DFT results

r2SCAN gives Ti3Pt on Si(110) an interfacial energy per unit area (γ_int) of -0.05 J m-2.
r2SCAN gives CrB on SiGe(001) an interfacial energy per unit area (γ_int) of 1.84 J m-2.
r2SCAN gives Ru2B3 on AlAs(001) an interfacial energy per unit area (γ_int) of 1.49 J m-2.
r2SCAN gives ScGa3 on InP(001) an interfacial energy per unit area (γ_int) of 0.34 J m-2.